Simulation summary

| Compound | Space group | Method | Result |
|---|---|---|---|
| Ga2FeTi6 | P-62m | r²SCAN | electrons per atom (filled shells, Ti 3d) 2.9; band centre from the Fermi level (filled shells, Ti 3d) -1.33 eV; electrons per atom (filled shells, Fe 3d) 6.9; band centre from the Fermi level (filled shells, Fe 3d) -2.06 eV; electrons per atom (filled shells, Ga 4s) 1.2; band centre from the Fermi level (filled shells, Ga 4s) -6.52 eV |
| AgCuV2O6 | C2/c | r²SCAN | electrons per atom (filled shells, O 2p) 4.8; band centre from the valence band top (filled shells, O 2p) -4.64 eV |
| RuFe2Ba3O9 | P6_3mc | r2SCAN+U | electrons per atom (filled shells, O 2p) 5.1; band centre from the Fermi level (filled shells, O 2p) -2.64 eV |
| C22H30N12NiO8 | P-1 | r2SCAN+rVV10 | electrons per atom (filled shells, N 2p) 3.1; band centre from the valence band top (filled shells, N 2p) -4.99 eV; electrons per atom (filled shells, H 1s) 0.6; band centre from the valence band top (filled shells, H 1s) -6.65 eV |
| Bi2Ac4N2S | C2/m | r2SCAN+rVV10 | electrons per atom (filled shells, Ac 5f) 0.4; band centre from the Fermi level (filled shells, Ac 5f) -2.69 eV; electrons per atom (filled shells, N 2p) 3.8; band centre from the Fermi level (filled shells, N 2p) -2.06 eV; electrons per atom (filled shells, S 3p) 4.4; band centre from the Fermi level (filled shells, S 3p) -3.93 eV |
| PdNiW | Cmcm | r²SCAN | electrons per atom (filled shells, W 5d) 5.0; band centre from the Fermi level (filled shells, W 5d) -3.24 eV; electrons per atom (filled shells, Ni 3d) 8.8; band centre from the Fermi level (filled shells, Ni 3d) -2.49 eV; electrons per atom (filled shells, Pd 4d) 9.2; band centre from the Fermi level (filled shells, Pd 4d) -3.94 eV |
| ZnCu2Ti | F-43m | r²SCAN | electrons per atom (filled shells, Ti 3d) 3.3; band centre from the Fermi level (filled shells, Ti 3d) -1.79 eV; electrons per atom (filled shells, Cu 3d) 9.7; band centre from the Fermi level (filled shells, Cu 3d) -3.24 eV; electrons per atom (filled shells, Zn 3d) 9.9; band centre from the Fermi level (filled shells, Zn 3d) -7.56 eV |
| NaGaSe2O6 | Pnma | r²SCAN | electrons per atom (filled shells, O 2p) 4.9; band centre from the valence band top (filled shells, O 2p) -2.69 eV |
| PuNiTlS3 | Cmcm | r²SCAN | electrons per atom (filled shells, Pu 5f) 5.2; band centre from the Fermi level (filled shells, Pu 5f) -1.46 eV; electrons per atom (filled shells, S 3p) 4.5; band centre from the Fermi level (filled shells, S 3p) -3.35 eV |
| Zn8Cu2Pd | Imm2 | r²SCAN | electrons per atom (filled shells, Pd 4d) 9.6; band centre from the Fermi level (filled shells, Pd 4d) -3.40 eV; electrons per atom (filled shells, Cu 3d) 9.8; band centre from the Fermi level (filled shells, Cu 3d) -3.35 eV; electrons per atom (filled shells, Zn 3d) 10; band centre from the Fermi level (filled shells, Zn 3d) -7.73 eV |
| Bi4Rh6Ba | P-6m2 | r²SCAN | electrons per atom (filled shells, Bi 6p) 3.2; band centre from the Fermi level (filled shells, Bi 6p) -3.99 eV |
| UPaCs2Se6 | Fm-3m | r2SCAN+rVV10 | electrons per atom (filled shells, U 5f) 2.9; band centre from the valence band top (filled shells, U 5f) -1.19 eV; electrons per atom (filled shells, Se 4p) 4.4; band centre from the valence band top (filled shells, Se 4p) -2.05 eV |
| SnNiCe | P6_3/mmc | r²SCAN | electrons per atom (filled shells, Sn 5s) 1.3; band centre from the Fermi level (filled shells, Sn 5s) -7.47 eV; electrons per atom (filled shells, Sn 5p) 2.9; band centre from the Fermi level (filled shells, Sn 5p) -2.12 eV |
| PdRb4As2S8 | P-1 | r2SCAN+rVV10 | electrons per atom (filled shells, Rb 4p) 6.0; band centre from the valence band top (filled shells, Rb 4p) -10.11 eV; electrons per atom (filled shells, Pd 4d) 8.9; band centre from the valence band top (filled shells, Pd 4d) -2.11 eV; electrons per atom (filled shells, As 4s) 1.4; band centre from the valence band top (filled shells, As 4s) -12.76 eV |
| RhBa8As3Br4 | R-3m | r2SCAN+rVV10 | electrons per atom (filled shells, Ba 5p) 6.0; band centre from the valence band top (filled shells, Ba 5p) -12.85 eV; electrons per atom (filled shells, Rh 4d) 9.2; band centre from the valence band top (filled shells, Rh 4d) -0.44 eV; electrons per atom (filled shells, As 4s) 1.8; band centre from the valence band top (filled shells, As 4s) -8.29 eV |
| Sn8IrSr2 | P4/mmm | r²SCAN | electrons per atom (filled shells, Ir 5d) 8.2; band centre from the Fermi level (filled shells, Ir 5d) -3.02 eV; electrons per atom (filled shells, Sn 5s) 1.6; band centre from the Fermi level (filled shells, Sn 5s) -7.04 eV; electrons per atom (filled shells, Sn 5p) 2.6; band centre from the Fermi level (filled shells, Sn 5p) -2.97 eV |